{"compound": "BaCu₄O₄", "space_group": "P4/nbm, #125", "method": "DFT-r2SCAN", "imaginary part of the interband dielectric function averaged over 800–2500 nm": 5.3, "mean absorption cross section per unit volume of a small sphere in water at wavelengths from 700 to 1350 nm [μm² per μm³]": 8.7, "mean absorption cross section per unit volume of a small sphere in water at wavelengths from 400 to 700 nm [μm² per μm³]": 9.4}
{"compound": "HfCoSi", "space_group": "Pnma, #62", "method": "DFT-r2SCAN", "imaginary part of the interband dielectric function averaged over 800–2500 nm": 28.2, "mean absorption cross section per unit volume of a small sphere in water at wavelengths from 700 to 1350 nm [μm² per μm³]": 4.0, "mean absorption cross section per unit volume of a small sphere in water at wavelengths from 400 to 700 nm [μm² per μm³]": 13.1}
{"compound": "Sc₅O", "space_group": "C2/c, #15", "method": "DFT-r2SCAN", "imaginary part of the interband dielectric function averaged over 800–2500 nm": 29.9, "mean absorption cross section per unit volume of a small sphere in water at wavelengths from 700 to 1350 nm [μm² per μm³]": 7.2, "mean absorption cross section per unit volume of a small sphere in water at wavelengths from 400 to 700 nm [μm² per μm³]": 21.6}
{"compound": "Sc₅Ga₂Bi", "space_group": "I4/mcm, #140", "method": "DFT-r2SCAN", "imaginary part of the interband dielectric function averaged over 800–2500 nm": 26.2, "mean absorption cross section per unit volume of a small sphere in water at wavelengths from 700 to 1350 nm [μm² per μm³]": 5.9, "mean absorption cross section per unit volume of a small sphere in water at wavelengths from 400 to 700 nm [μm² per μm³]": 18.6}
{"compound": "V6Mo5Fe", "space_group": "Immm", "method": "DFT-r2SCAN", "imaginary part of the interband dielectric function averaged over 800–2500 nm": 54.4, "mean absorption cross section per unit volume of a small sphere in water at wavelengths from 700 to 1350 nm [μm² per μm³]": 3.4, "mean absorption cross section per unit volume of a small sphere in water at wavelengths from 400 to 700 nm [μm² per μm³]": 10.0}
{"compound": "Co₅Ni₃Al₁₈", "space_group": "Cm, #8", "method": "DFT-r2SCAN", "imaginary part of the interband dielectric function averaged over 800–2500 nm": 21.6, "mean absorption cross section per unit volume of a small sphere in water at wavelengths from 700 to 1350 nm [μm² per μm³]": 5.15, "mean absorption cross section per unit volume of a small sphere in water at wavelengths from 400 to 700 nm [μm² per μm³]": 10.1}
{"compound": "Bi10Se3", "space_group": "R-3m", "system": "wavelength: 633, thickness: 10", "method": "DFT-r2SCAN", "imaginary part of the interband dielectric function averaged over 800–2500 nm": 38.3}
{"compound": "Y₄ZnSe₃", "space_group": "I4/mmm, #139", "method": "DFT-r2SCAN", "imaginary part of the interband dielectric function averaged over 800–2500 nm": 20.7, "mean absorption cross section per unit volume of a small sphere in water at wavelengths from 700 to 1350 nm [μm² per μm³]": 9.4, "mean absorption cross section per unit volume of a small sphere in water at wavelengths from 400 to 700 nm [μm² per μm³]": 25.0}
{"compound": "ErCo₂Si₂", "space_group": "I4/mmm, #139", "method": "DFT-r2SCAN", "imaginary part of the interband dielectric function averaged over 800–2500 nm": 32.1, "mean absorption cross section per unit volume of a small sphere in water at wavelengths from 700 to 1350 nm [μm² per μm³]": 6.7, "mean absorption cross section per unit volume of a small sphere in water at wavelengths from 400 to 700 nm [μm² per μm³]": 18.2}
{"compound": "hexavanadium tridecaoxide (V₆O₁₃)", "space_group": "Fmmm, #69", "method": "DFT-r2SCAN", "imaginary part of the interband dielectric function averaged over 800–2500 nm": 7.0, "mean absorption cross section per unit volume of a small sphere in water at wavelengths from 700 to 1350 nm [μm² per μm³]": 6.1, "mean absorption cross section per unit volume of a small sphere in water at wavelengths from 400 to 700 nm [μm² per μm³]": 10.5}
{"compound": "Pd₇Te", "space_group": "Fm3̄m, #225", "method": "DFT-r2SCAN", "imaginary part of the interband dielectric function averaged over 800–2500 nm": 55.0, "mean absorption cross section per unit volume of a small sphere in water at wavelengths from 700 to 1350 nm [μm² per μm³]": 3.3, "mean absorption cross section per unit volume of a small sphere in water at wavelengths from 400 to 700 nm [μm² per μm³]": 15.7}
{"compound": "Ir₅Sn₇", "space_group": "I4mm, #107", "method": "DFT-r2SCAN", "imaginary part of the interband dielectric function averaged over 800–2500 nm": 15.7, "mean absorption cross section per unit volume of a small sphere in water at wavelengths from 700 to 1350 nm [μm² per μm³]": 3.4, "mean absorption cross section per unit volume of a small sphere in water at wavelengths from 400 to 700 nm [μm² per μm³]": 10.5}
{"compound": "Ti₈C₃N₄", "space_group": "C2/m, #12", "method": "DFT-r2SCAN", "imaginary part of the interband dielectric function averaged over 800–2500 nm": 34.4, "mean absorption cross section per unit volume of a small sphere in water at wavelengths from 700 to 1350 nm [μm² per μm³]": 5.9, "mean absorption cross section per unit volume of a small sphere in water at wavelengths from 400 to 700 nm [μm² per μm³]": 18.4}
{"compound": "Ta₅Ge₃B", "space_group": "P6₃/mcm, #193", "method": "r2SCAN+rVV10", "imaginary part of the interband dielectric function averaged over 800–2500 nm": 44.4, "mean absorption cross section per unit volume of a small sphere in water at wavelengths from 700 to 1350 nm [μm² per μm³]": 4.6, "mean absorption cross section per unit volume of a small sphere in water at wavelengths from 400 to 700 nm [μm² per μm³]": 13.3}
{"compound": "nickel monophosphide (NiP)", "space_group": "Pbca, #61", "method": "r2SCAN+rVV10", "imaginary part of the interband dielectric function averaged over 800–2500 nm": 43.5, "mean absorption cross section per unit volume of a small sphere in water at wavelengths from 700 to 1350 nm [μm² per μm³]": 4.8, "mean absorption cross section per unit volume of a small sphere in water at wavelengths from 400 to 700 nm [μm² per μm³]": 12.9}
{"compound": "Ti₃Au", "space_group": "Cmcm, #63", "method": "DFT-r2SCAN", "imaginary part of the interband dielectric function averaged over 800–2500 nm": 42.7, "mean absorption cross section per unit volume of a small sphere in water at wavelengths from 700 to 1350 nm [μm² per μm³]": 4.2, "mean absorption cross section per unit volume of a small sphere in water at wavelengths from 400 to 700 nm [μm² per μm³]": 13.6}